DFT results

* diamond cubic silicon, Rh(Si), charge +1, no free-carrier scattering: HSE06 (partly with r2SCAN force constants) + T-matrix and Boltzmann transport (remark: the same calculation in r2SCAN missed its lab check on dopants that give free carriers; from a small supercell, whose images affect the defect strongly) defect density threshold for 10% suppression of κph at T = 300 K 3.6e+18 cm^-3, defect density threshold for 50% suppression of κph at T = 300 K 7.8e+19 cm^-3
* zinc-blende silicon carbide, Ru(Si), in its lowest form at each charge: DD-r2SCAN (remark: not checked against measurements) relaxation volume ΔV_rel of the +1 charge state, Fermi energy at the valence band edge 4.4 Å³, defect relaxation volume in charge state +1 at EF = E_CBM 4.1 Å³, minimum dE_f/dε over defect orientations for biaxial tensile strain in the (001) plane, q = +1, EF at the VBM -98 meV/%, largest (most positive) strain derivative of the formation energy among defect orientations, (001) biaxial tension, charge state +1, Fermi level at the valence band maximum -68 meV/%, strain derivative of the defect formation energy for uniaxial stress along [110] (tensile strain positive), charge state +1, EF at the VBM, minimum over defect orientations -52 meV/%, max. dE_f/dε over orientations (uniaxial stress ∥ [110], tensile ε > 0, q = +1, EF = E_VBM) -36 meV/%
* interstitial H near the pseudomorphic Al0.25Ga0.75N/GaN(0001) interface, 0.1 Å into the Al0.25Ga0.75N from interface 2, the N face, (000-1), of GaN against Al0.25Ga0.75N, bonded to 1 Ga + 1 N at charge +1, bonded to 1 Al + 2 Ga at charge -1: TASK (remark: one site in one model; a metastable level in HSE06; the same calculation in HSE06 missed its lab check) thermodynamic charge transition level ε(0/-1) referenced to the GaN valence band maximum 1.34 eV
* the reaction SiH2* → SiH* + H* on Si-terminated NbSi2(10-12): harmonic transition-state theory on RPBE//rev-vdW-DF2 log10 of the forward rate constant in s⁻¹ at 200 °C 12.7, log10 of the forward rate constant in s⁻¹ at 300 °C 12.8, log10 of the forward rate constant in s⁻¹ at 400 °C 12.8, log10 of the reverse rate coefficient in s⁻¹ per surface site at 300 °C, for unit coverages of the reacting species 10.0
* HfO2/SiO2 on Si(001) (model 2), O atom (bonded to 1 Si at 1.64 Å and 2 Hf at 2.23 to 2.28 Å; 0.7 Å into the amorphous HfO2 from the SiO2/HfO2 interface nearest the channel's lower face) in a stack: HSE06 (remark: one small model of the interface) ground-state IAO charge of O -0.89 e
* acid-assisted Si–F hydrolysis of Si(OH)F2-F in water (acid: H3O⁺), 3 further explicit waters, etchant at 1 mol/L, associative path: ωB97M-V/C-PCM//B3LYP-D4 (remark: this method missed its lab check; probably too high, as the hydronium must stay beside the bond) activation free energy at 25 °C (largest rise from the reactants or any earlier minimum) 95.2 kJ mol⁻¹, log10 of the reaction rate per bond in 1/s from the Eyring equation at 25 °C with 1 M etchant -3.9
* polar orthorhombic ZrO2 whose cation sites are 3.12% Al and 3.12% Sc, with 1.56% of the O sites vacant to compensate, stress-free, one quasi-random Zr30AlScO63 cell, uniform polarization reversal through the tetragonal structure: r²SCAN (remark: not checked against measurements) polarization switching barrier 38.3 meV per formula unit, ΔE(reversed − initial), same dopant site occupancy 31.0 meV per formula unit, spontaneous polarization Ps (half the switched charge along c) 44.5 μC/cm²
* TS3 for H3PO4-assisted Si–N hydrolysis of Si(NHSiH3)(NH2)2-NHSiH3 (Si3N4 cluster model) in water, 3 further explicit waters, etchant at 1 mol/L, associative path; at this point: 2 H transfers: ωB97M-V/SMD//B3LYP-D4 Si–N(leaving group) Wiberg bond index 0.79, IAO charge on the central Si atom 1.73 e, IAO charge on the leaving N -1.19 e